First-principles data

compound  space group  case  functional  remark  result  expt.
orthorhombic LiMnO2  -  double counting: following, bands: pbesol, kelvin: 600  PBEsol+DMFT at 600 K, paramagnetic  -  Eg (DMFT, paramagnetic) 1.8 eV; largest persistent on-site moment along one axis in the paramagnetic DMFT solution 3.88 Bohr magnetons; largest instantaneous local magnetic moment along one axis from DMFT 3.96 Bohr magnetons  -
Mn1 O4 Ti2  P4_1  double counting: following, bands: pbesol, kelvin: 600  PBEsol+DMFT at 600 K, paramagnetic  -  Eg (DMFT, paramagnetic) 0.0 eV; largest persistent on-site moment along one axis in the paramagnetic DMFT solution 4.81 Bohr magnetons  -
B2 Mn1 O8 Si2  Pnma  double counting: following, bands: pbesol, kelvin: 600  PBEsol+DMFT at 600 K, paramagnetic  -  Eg (DMFT, paramagnetic) 6.6 eV; largest persistent on-site moment along one axis in the paramagnetic DMFT solution 4.90 Bohr magnetons; largest instantaneous local magnetic moment along one axis from DMFT 4.91 Bohr magnetons  -
Cr1 Ni1 O4  Cmcm  double counting: following, bands: r2scan, kelvin: 600  r2SCAN+DMFT at 600 K, paramagnetic  -  Eg (DMFT, paramagnetic) 2.1 eV; largest persistent on-site moment along one axis in the paramagnetic DMFT solution 1.80 Bohr magnetons; largest instantaneous local magnetic moment along one axis from DMFT 1.86 Bohr magnetons  -
Ni2 O4 Ta1  P2/m  double counting: following, bands: r2scan, kelvin: 600  r2SCAN+DMFT at 600 K, paramagnetic  -  Eg (DMFT, paramagnetic) 2.5 eV; largest persistent on-site moment along one axis in the paramagnetic DMFT solution 1.88 Bohr magnetons; largest instantaneous local magnetic moment along one axis from DMFT 1.92 Bohr magnetons  -
Cr1 Ho1 O4  I4_1/amd  double counting: following, kelvin: 600  PBEsol+DMFT at 600 K, paramagnetic  4f levels left out; 4f moments left out  Eg (DMFT, paramagnetic) 0.0 eV; DMFT mass enhancement 1/Z 2.00; linear specific-heat coefficient γ (DMFT, per f.u.) 45.8 mJ/(mol K²); largest persistent on-site moment along one axis in the paramagnetic DMFT solution 0.90 Bohr magnetons; largest instantaneous local magnetic moment along one axis from DMFT 1.79 Bohr magnetons  -
Al4 Ni3 O12 Y1  Im-3  double counting: following, bands: r2scan, kelvin: 600  r2SCAN+DMFT at 600 K, paramagnetic  -  Eg (DMFT, paramagnetic) 1.2 eV; largest persistent on-site moment along one axis in the paramagnetic DMFT solution 1.03 Bohr magnetons; largest instantaneous local magnetic moment along one axis from DMFT 1.33 Bohr magnetons  -
AgZn3O4  P42/mmc  double counting: following, bands: r2scan, kelvin: 600  r2SCAN+DMFT at 600 K, paramagnetic  -  Eg (DMFT, paramagnetic) 0.0 eV; largest persistent on-site moment along one axis in the paramagnetic DMFT solution 0.25 Bohr magnetons; largest instantaneous local magnetic moment along one axis from DMFT 0.66 Bohr magnetons  -
BeNiScO4  Pnma  double counting: following, bands: pbesol, kelvin: 600  PBEsol+DMFT at 600 K, paramagnetic  -  Eg (DMFT, paramagnetic) 0.0 eV; largest persistent on-site moment along one axis in the paramagnetic DMFT solution 0.99 Bohr magnetons; largest instantaneous local magnetic moment along one axis from DMFT 1.36 Bohr magnetons  -
Ca1 O2 Ti1  R-3m  double counting: following, bands: r2scan, kelvin: 600  r2SCAN+DMFT at 600 K, paramagnetic  -  Eg (DMFT, paramagnetic) 0.0 eV; largest persistent on-site moment along one axis in the paramagnetic DMFT solution 1.25 Bohr magnetons; largest instantaneous local magnetic moment along one axis from DMFT 1.79 Bohr magnetons  -
Ca2 Mo1 O4  Fd-3m  double counting: following, bands: pbesol, kelvin: 600  PBEsol+DMFT at 600 K, paramagnetic  -  Eg (DMFT, paramagnetic) 1.3 eV; largest persistent on-site moment along one axis in the paramagnetic DMFT solution 1.75 Bohr magnetons; largest instantaneous local magnetic moment along one axis from DMFT 2.10 Bohr magnetons  -
B2 Hf1 Ni1 O6  R-3  double counting: following, bands: pbesol, kelvin: 600  PBEsol+DMFT at 600 K, paramagnetic  -  Eg (DMFT, paramagnetic) 5.2 eV; largest persistent on-site moment along one axis in the paramagnetic DMFT solution 1.89 Bohr magnetons; largest instantaneous local magnetic moment along one axis from DMFT 1.92 Bohr magnetons  -
B1 Ni1 O4 Pb1  Pnma  double counting: following, bands: pbesol, kelvin: 600  PBEsol+DMFT at 600 K, paramagnetic  -  Eg (DMFT, paramagnetic) 0.4 eV; largest persistent on-site moment along one axis in the paramagnetic DMFT solution 1.00 Bohr magnetons; largest instantaneous local magnetic moment along one axis from DMFT 1.36 Bohr magnetons  -
Fe1 O4 Si1  Cmcm  double counting: following, bands: pbesol, kelvin: 600  PBEsol+DMFT at 600 K, paramagnetic  -  Eg (DMFT, paramagnetic) 0.6 eV; largest persistent on-site moment along one axis in the paramagnetic DMFT solution 3.88 Bohr magnetons; largest instantaneous local magnetic moment along one axis from DMFT 3.99 Bohr magnetons  -
Cr1 Nb1 O6 V1  P4_2nm  double counting: following, kelvin: 600  PBEsol+DMFT at 600 K, paramagnetic  -  Eg (DMFT, paramagnetic) 0.9 eV; largest persistent on-site moment along one axis in the paramagnetic DMFT solution 2.90 Bohr magnetons; largest instantaneous local magnetic moment along one axis from DMFT 3.07 Bohr magnetons  -
Gd2 O5 Ru1  Pnma  double counting: following, bands: pbesol, kelvin: 600  PBEsol+DMFT at 600 K, paramagnetic  -  Eg (DMFT, paramagnetic) 0.0 eV; largest persistent on-site moment along one axis in the paramagnetic DMFT solution 1.63 Bohr magnetons; largest instantaneous local magnetic moment along one axis from DMFT 2.04 Bohr magnetons  -
Fe1 In2 Li2 O5  Cm  double counting: following, bands: pbesol, kelvin: 600  PBEsol+DMFT at 600 K, paramagnetic  -  Eg (DMFT, paramagnetic) 1.2 eV; largest persistent on-site moment along one axis in the paramagnetic DMFT solution 3.86 Bohr magnetons; largest instantaneous local magnetic moment along one axis from DMFT 3.88 Bohr magnetons  -
Mo2 O7 Si2  P2_1/c  double counting: following, bands: r2scan, kelvin: 600  r2SCAN+DMFT at 600 K, paramagnetic  -  Eg (DMFT, paramagnetic) 2.9 eV; largest persistent on-site moment along one axis in the paramagnetic DMFT solution 2.85 Bohr magnetons; largest instantaneous local magnetic moment along one axis from DMFT 2.98 Bohr magnetons  -
Mn1 Na4 O4  P-1  double counting: following, bands: pbesol, kelvin: 600  PBEsol+DMFT at 600 K, paramagnetic  -  Eg (DMFT, paramagnetic) 0.6 eV; largest persistent on-site moment along one axis in the paramagnetic DMFT solution 2.88 Bohr magnetons; largest instantaneous local magnetic moment along one axis from DMFT 3.09 Bohr magnetons  -
Cl5 Cs2 Mo1 O1  Cmcm  double counting: following, bands: pbesol, kelvin: 600  PBEsol+DMFT at 600 K, paramagnetic  -  Eg (DMFT, paramagnetic) 1.1 eV; largest persistent on-site moment along one axis in the paramagnetic DMFT solution 0.94 Bohr magnetons; largest instantaneous local magnetic moment along one axis from DMFT 1.74 Bohr magnetons  -
rutile CrO2  P42/mnm  double counting: following, kelvin: 600  PBEsol+DMFT at 600 K, paramagnetic  -  Eg (DMFT, paramagnetic) 0.0 eV; largest persistent on-site moment along one axis in the paramagnetic DMFT solution 1.90 Bohr magnetons; largest instantaneous local magnetic moment along one axis from DMFT 2.37 Bohr magnetons  -
B1 Ni1 S7 Y3  P6_3  double counting: following, bands: pbesol, kelvin: 600  PBEsol+DMFT at 600 K, paramagnetic  -  Eg (DMFT, paramagnetic) 2.1 eV; largest persistent on-site moment along one axis in the paramagnetic DMFT solution 1.70 Bohr magnetons; largest instantaneous local magnetic moment along one axis from DMFT 1.80 Bohr magnetons  -
Se2 V1  Pa-3  double counting: following, bands: r2scan, kelvin: 600  r2SCAN+DMFT at 600 K, paramagnetic  -  Eg (DMFT, paramagnetic) 1.4 eV  -
MnVO3  P-1  double counting: following, bands: pbesol, kelvin: 600  PBEsol+DMFT at 600 K, paramagnetic  -  Eg (DMFT, paramagnetic) 0.6 eV; largest persistent on-site moment along one axis in the paramagnetic DMFT solution 4.79 Bohr magnetons; largest instantaneous local magnetic moment along one axis from DMFT 4.81 Bohr magnetons  -
Cr1 In2 O5  Pnma  double counting: following, bands: r2scan, kelvin: 600  r2SCAN+DMFT at 600 K, paramagnetic  -  Eg (DMFT, paramagnetic) 0.0 eV; largest persistent on-site moment along one axis in the paramagnetic DMFT solution 1.87 Bohr magnetons; largest instantaneous local magnetic moment along one axis from DMFT 2.30 Bohr magnetons  -
MgVO2  P4/mmm  double counting: following, bands: r2scan, kelvin: 600  r2SCAN+DMFT at 600 K, paramagnetic  -  Eg (DMFT, paramagnetic) 3.0 eV; largest persistent on-site moment along one axis in the paramagnetic DMFT solution 2.89 Bohr magnetons; largest instantaneous local magnetic moment along one axis from DMFT 2.97 Bohr magnetons  -
Mg1 Mo1 Na2 O4  Pmn2_1  double counting: following, bands: pbesol, kelvin: 600  PBEsol+DMFT at 600 K, paramagnetic  -  Eg (DMFT, paramagnetic) 1.4 eV; largest persistent on-site moment along one axis in the paramagnetic DMFT solution 1.81 Bohr magnetons; largest instantaneous local magnetic moment along one axis from DMFT 2.16 Bohr magnetons  -
Li2MgFeO4  C2221  double counting: following, bands: pbesol, kelvin: 600  PBEsol+DMFT at 600 K, paramagnetic  -  Eg (DMFT, paramagnetic) 0.7 eV; largest persistent on-site moment along one axis in the paramagnetic DMFT solution 3.84 Bohr magnetons; largest instantaneous local magnetic moment along one axis from DMFT 3.96 Bohr magnetons  -
B1 Mg1 Ni1 O4  Pnma  double counting: following, bands: pbesol, kelvin: 600  PBEsol+DMFT at 600 K, paramagnetic  -  Eg (DMFT, paramagnetic) 0.4 eV; largest persistent on-site moment along one axis in the paramagnetic DMFT solution 0.99 Bohr magnetons; largest instantaneous local magnetic moment along one axis from DMFT 1.35 Bohr magnetons  -
B2 Cu1 O4  I-42d  double counting: following, bands: r2scan, kelvin: 600  r2SCAN+DMFT at 600 K, paramagnetic  -  Eg (DMFT, paramagnetic) 3.6 eV; largest persistent on-site moment along one axis in the paramagnetic DMFT solution 0.90 Bohr magnetons; largest instantaneous local magnetic moment along one axis from DMFT 0.95 Bohr magnetons  B2 Cu1 O4 (I-42d): optical gap 3.8 eV (onset of charge-transfer absorption; weaker crystal-field absorption at 1.35-2.5 eV)
MgAl4V3B4O16  P21/m  double counting: following, bands: r2scan, kelvin: 600  r2SCAN+DMFT at 600 K, paramagnetic  -  Eg (DMFT, paramagnetic) 4.5 eV; largest persistent on-site moment along one axis in the paramagnetic DMFT solution 2.96 Bohr magnetons; largest instantaneous local magnetic moment along one axis from DMFT 3.02 Bohr magnetons  -
Cr1 O4 Sc1  I4_1/amd  double counting: following, bands: r2scan, kelvin: 600  r2SCAN+DMFT at 600 K, paramagnetic  -  Eg (DMFT, paramagnetic) 0.0 eV; largest persistent on-site moment along one axis in the paramagnetic DMFT solution 0.88 Bohr magnetons; largest instantaneous local magnetic moment along one axis from DMFT 1.78 Bohr magnetons  -